ordered Ta0.5Nb0.5Ga (space group Pmc2_1, #26)
functional: r²SCAN
modulus of elasticity in shear: 95.2 GPa
Young's modulus: 242 GPa
ν: 0.27
density: 10.5 g cm⁻³
bulk modulus: 177 GPa
universal anisotropy: 0.67

Fr5Ce2F12 (space group C2/m, #12)
functional: r2SCAN+U
magnitude of the Ce spin magnetic moment with spin-orbit coupling: 0.48 μ_B
total spin moment (SOC included): 0.97 μB per formula unit

CaSn5 (space group Cmmm, #65)
functional: r²SCAN
Sn–Sn nearest-neighbor distance: 3.01 Å
minimum Ca–Sn interatomic distance: 3.26 Å

Cu7PSe6 (space group P213)
functional: r²SCAN
formation energy relative to the convex hull: 79 meV atom⁻¹
cohesive energy: 3.39 eV per atom
density: 6.18 g cm⁻³

Li2NiMn(PO4)2 (space group P2_1/m, #11)
functional: r2SCAN+U
hole effective mass along the b axis: 28 m_e

Ba5SrLa2Fe4O15 (space group Cc, #9)
functional: r2SCAN+U
hole effective mass at 21 degrees from the crystallographic c direction: 10 m_e
hole effective mass along the b axis: 18 m_e
effective hole mass 10° away from the [101] direction: 20 m_e

K2Al(IO3)6 (space group R-3, #148)
functional: r²SCAN
size of the Al NMR quadrupolar coupling CQ: 0.422 MHz
Al NQR frequency ν_NQR (highest line): 0.127 MHz
EFG Vzz (I): -52.2 ×10²¹ V/m²
EFG asymmetry parameter η at the I site: 0.24
size of the I NMR quadrupolar coupling CQ: 868 MHz
I NQR frequency ν_NQR (highest line): 257 MHz

BaB2C2 (space group I4/mcm, #140)
functional: r²SCAN
bulk/shear modulus ratio: 1.47
vl: 7.27 km/s
S-wave velocity VS: 4.34 km/s
Debye sound velocity vD: 4.80 km/s
Debye temperature (ΘD): 603 K
minimum lattice thermal conductivity κ_min: 1.6 W/m·K

Ti5Sn3N (space group P6_3/mcm, #193)
functional: r²SCAN
maximum ρλ over the transport axes: 29.7 ×10⁻¹⁶ Ω m²

Ag2Br2F (space group Pnma, #62)
functional: r²SCAN
Fermi-level density of states: 0.67 per eV per atom

K4Sc3GaO8 (space group R-3m, #166)
functional: HSE
calculated Eg: 4.96 eV

CrS2 (space group Fd-3m, #227)
functional: r²SCAN
elastic stiffness constant C11: 72.4 GPa
elastic stiffness constant C12: 37.6 GPa
elastic stiffness constant C44: 20.5 GPa

Co2Ni8Rh (space group C2/m)
functional: r²SCAN
magnetic moment per atom: 0.96 μ_B/atom

YZrNi2P2 (space group P6_3/mmc, #194)
functional: r²SCAN
⟨q_Bader⟩(Y): 1.77 e
⟨q_Bader⟩(Zr): 1.76 e
⟨q_Bader⟩(Ni): -0.53 e
⟨q_Bader⟩(P): -1.23 e

Sc2NbRu3 (space group Cmmm, #65)
functional: r²SCAN
mean interband ε″ (800–2500 nm): 16

PdPtCuIn (space group Pmmm, #47)
functional: r²SCAN
Re εr at 633 nm wavelength: -6.6
imaginary dielectric function ε2(633 nm): 18

Hf3Pd4Sb4 (space group I-42m)
functional: r²SCAN
modulus of elasticity in shear: 46.4 GPa
Young's modulus: 123 GPa
ν: 0.32
density: 9.66 g cm⁻³
bulk modulus: 115 GPa
universal anisotropy: 0.25

C10H8Cl2N2OSV (space group P-1, #2)
functional: r2SCAN+rVV10 shifted to the HSE06 gap
n (λ = 589 nm, E at 42° to a): 1.76
refractive index at 589 nm at 23° to the c axis: 1.89
index of refraction at 19° to the b-axis for a wavelength of 589 nm: 1.92

SbCl2F5 (space group P-1, #2), recoil-free γ-ray resonance absorption by antimony-121
functional: r2SCAN+rVV10
Sb Mössbauer isomer shift with respect to InSb: 8.97 mm/s
Mössbauer quadrupole coupling of antimony: -15.69 mm/s
EFG Vzz (Sb): 35.8 ×10²¹ V/m²
EFG asymmetry parameter η at the Sb site: 0.07

MgAg14Al (space group Amm2)
functional: r²SCAN
minimum Ag–Al interatomic distance: 2.84 Å
minimum Mg–Ag interatomic distance: 2.85 Å
Ag–Ag nearest-neighbor distance: 2.86 Å

KCaCl3 (space group Cmcm, #63)
functional: r2SCAN+rVV10
mean atoms-in-molecules (AIM) basin volume for K: 20.6 Å³
mean atoms-in-molecules (AIM) basin volume for Ca: 13.0 Å³
mean atoms-in-molecules (AIM) basin volume for Cl: 33.6 Å³

CsK2TaPo4 (space group I-42m)
functional: r2SCAN+rVV10
hole effective mass mh* in the (001) plane: 0.73 m_e
m*h,∥c: 0.63 m_e

Pd5AgZn4 (space group P4/mmm)
functional: r²SCAN
Fermi-level density of states: 0.22 per eV per atom

Zr3Ni4Bi2Sb2 (space group I-42m, #121)
functional: r2SCAN shifted to the HSE06 gap
calculated absorption edge offset above Eg: 0.50 eV
optical absorption edge at 10 μm⁻¹ (direct transitions only): 1.64 eV
optical absorption coefficient for vertical transitions at a wavelength of 589 nm: 44 per μm
theoretical maximum power conversion efficiency of a 0.5 μm thick solar cell from direct absorption: 17.5 %

LaSb3S6 (space group P2_1/m, #11)
functional: r2SCAN+rVV10
n-type DOS effective mass: 0.83 m_e
effective conduction band density of states (300 K): 1.9e+19 cm⁻³
energy of the next conduction band above the lowest one: 0.38 eV
hole effective mass: 1.4 m_e
mh* (DOS): 1.9 m_e
NV (300 K): 6.7e+19 cm⁻³

V6MoCr5 (space group Cmmm)
functional: r²SCAN
V/N: 13.0 Å³/atom

Y6ScMg5 (space group Immm, #71)
functional: r²SCAN
modulus of elasticity in shear: 22.3 GPa
Young's modulus: 57.2 GPa
ν: 0.28
density: 3.45 g cm⁻³
bulk modulus: 43.4 GPa
universal anisotropy: 3.2

Mg3HfPt2 (space group Pmc2_1, #26)
functional: r²SCAN
DOS at the Fermi level (SOC included): 0.46 per eV per atom
binding energy per atom relative to free atoms (SOC included): 4.33 eV per atom

Cu6AuGe2 (space group Immm, #71)
functional: r²SCAN
V/N: 13.4 Å³/atom

Fe9Co7 (space group Pm-3m, #221)
functional: r²SCAN
magnetic polarization J: 2.45 T
spin polarization at the Fermi level: 27 %

Pt3AuAs8 (space group R-3, #148)
functional: r²SCAN
mean interband ε″ (800–2500 nm): 9.6

Pt4CuZn8 (space group Pmm2)
functional: r²SCAN
minimum Cu–Zn interatomic distance: 2.35 Å
Zn–Zn nearest-neighbor distance: 2.55 Å
minimum Pt–Zn interatomic distance: 2.56 Å